Computed values

Formula	Symmetry	Case	Theory	Remark	Result	expt.
IrCo₅	Cmmm	-3% axial strain in the [100] direction	DFT-PBEsol	-	distance from cobalt to the furthest atom in its first coordination sphere 2.561 Å; average lateral strain 1.219 %	-
NbCoAl₂	I-4m2	-	MACE-MPA-0 (machine-learned potential)	-	compression modulus 145 GPa	-
ordered Cd₀.₂₅Zn₀.₇₅S₀.₅Se₀.₅	P3m1	at a pressure of 4 GPa	HSE06+D3(BJ)-ATM	-	theoretical Eg 1.88 eV	-
TaWTi2N4	P3m1	+2.4% uniaxial strain along [0001]	DFT-PBEsol	-	atomic volume 10.1 Å3/atom	-
3C-SiC	-	-	PET-OMAD-S+D3(BJ) (machine-learned potential)	-	E_f -0.31 eV per atom	formation enthalpy = -65.3 kJ/mol (cubic, beta, 298.15 K)
Ba₂ZrRuO₆	P4/mmm	-	DFT-PBEsol	not the ground state; doubtful	net spin moment 0.07 Bohr magnetons per atom	-
Ni₂Ge	P6₃/mmc	with the lattice vectors of Pd₂Ge	DFT-PBE	-	net spin moment 0.03 Bohr magnetons per atom	-
ordered Mn₃In₀.₅Ga₀.₅C	P4/mmm	-	TPSS	-	net spin moment 0.98 Bohr magnetons per atom	-
Mo	Im-3m	-	DFT-r2SCAN	-	compression modulus 274 GPa	bulk modulus = 261 GPa (bcc)
TiMo₃Te₈	Imm2	-	revTPSS	-	density of electronic states g(E) within roughly 0.4 eV on either side of the Fermi level 0.427 states/eV per atom	-
Sr₂TiSnO₆	P4/mmm	-	DFT-PBE	-	a 5.681 Å; lattice constant c 4.035 Å; mass per unit volume 5.582 g cm⁻³; ⟨dNN⟩ 2.154 Å	-
GeF₂	Pnma	-	revPBE+D3(BJ)	-	effective mass of electrons 1.03 mₑ	-